Crystal & Symmetry & System & Theory & Remark & Formation enthalpy [eV] \\
\hline
L12 ScPt3 & Pm-3m & neutral N interstitial, 32-atom cell, Pt-rich & r2SCAN meta-GGA & doubtful: it includes the strain energy of another functional's geometry & 1.90 \\
Ba2ZrTiO6 & Fm-3m & neutral Zr vacancy, 40-atom cell, from the pure elements & SevenNet-l3i5 (machine-learned potential) & - & 14.38 \\
Ga4AlAs2Sb3 & R3m & neutral As vacancy (next to 4 Ga), 30-atom cell, from the pure elements & DFT (PBE) & - & 2.63 \\
rhombohedral ScInAl2O6 & R3 & neutral scandium vacancy (V_Sc), 40-atom cell, μi = μi(pure element) & PET-OMat-S+D3(BJ) (machine-learned potential) & - & 12.32 \\
hexagonal TaNbC2 & P-6m2 & neutral niobium-on-tantalum antisite (Nb_Ta), 32-atom cell, μi = μi(pure element) & DFT (PBEsol) & - & 0.00 \\
Si2CGe & P-4m2 & neutral Li interstitial, 32-atom cell, from the pure elements & PBE+D3(BJ) & doubtful: it includes the strain energy of another functional's geometry & 0.30 \\
monoclinic PtPdSi2 & P2_1/m & neutral palladium vacancy (V_Pd), 32-atom cell, μi = μi(pure element) & SCAN & doubtful: it includes the strain energy of another functional's geometry & 2.10 \\
InSbTe3 & - & neutral Te vacancy (next to 3 In and 3 Sb) in a sheet, 20-atom cell, from the pure elements & DFT (PBE) & doubtful: it includes the strain energy of another functional's geometry & 1.37 \\
AlSb & - & neutral Sb vacancy in a sheet, 36-atom cell, Al-rich & WC & doubtful: it includes the strain energy of another functional's geometry & -0.35 \\
hexagonal SiC & P6_3/mmc & neutral silicon-on-carbon antisite (Si_C), 36-atom simulation cell, Si-rich chemical potentials & MACE-MPA-0 (machine-learned potential) & - & 4.32 \\
hexagonal MoWSe4 & P-6m2 & neutral tungsten vacancy (V_W), 24-atom cell, μi = μi(pure element) & DFT-LDA & doubtful: it includes the strain energy of another functional's geometry & 4.98 \\
triclinic Ga2Al5As7 & P1 & neutral arsenic vacancy (V_As) (site 2 of 4), 28-atom cell, μi = μi(pure element) & PET-MAD-S 1.6 (machine-learned potential) & - & 4.06 \\
trigonal NiS & P-3m1 & neutral nickel self-interstitial (Ni_i), 36-atom simulation cell, Ni-rich chemical potentials & DFT (PBEsol) & - & 1.00 \\
tetragonal In7AlN8 & P-42m & neutral nitrogen vacancy (V_N) (next to 1 Al), 32-atom cell, μi = μi(pure element) & DFT (PBE) & - & 1.61 \\
monoclinic SiGe5N8 & Pm & neutral silicon-on-germanium antisite (Si_Ge) (site 1 of 5), 28-atom cell, μi = μi(pure element) & DFT (PBEsol) & - & -2.46 \\
orthorhombic AuCuSb & Pmm2 & neutral antimony self-interstitial (Sb_i), 24-atom cell, μi = μi(pure element) & DFT (PBEsol) & - & 2.57 \\
trigonal NbSnS3Se & P3m1 & neutral niobium self-interstitial (Nb_i), 24-atom cell, μi = μi(pure element) & PBE+D3(BJ) & - & -0.31 \\
rhombohedral TlBiSe2 & R-3m & neutral bismuth-on-thallium antisite (Bi_Tl), 28-atom cell, μi = μi(pure element) & PET-MAD-S 1.6 (machine-learned potential) & - & 1.53 \\
trigonal Mo2S3Te & P3m1 & neutral sulfur vacancy (V_S) (site 3 of 3), 24-atom cell, μi = μi(pure element) & rev-vdW-DF2 & - & 3.39 \\
gahnite (ZnAl2O4) & - & neutral oxygen vacancy (V_O), 28-atom cell, μi = μi(pure element) & DFT-LDA & - & 6.50 \\
monoclinic In2SeS & Cm & neutral sulfur-on-selenium antisite (S_Se) (site 2 of 3), 36-atom cell, μi = μi(pure element) & PBE+D3 & doubtful: it includes the strain energy of another functional's geometry & -0.18 \\
orthorhombic SrGa2Al2 & Imm2 & neutral strontium-on-aluminum antisite (Sr_Al) (5-fold site), 25-atom cell, μi = μi(pure element) & PBE+D3(BJ) & doubtful: it includes the strain energy of another functional's geometry & 1.92 \\
rhombohedral MgZnO2 & R3m & neutral oxygen self-interstitial (O_i), 28-atom cell, μi = μi(pure element) & r2SCAN meta-GGA & - & 1.54 \\
triclinic Ga8Se7S & P1 & neutral selenium vacancy (V_Se) (site 6 of 7), 32-atom cell, μi = μi(pure element) & MS2 & doubtful: it includes the strain energy of another functional's geometry & 2.97 \\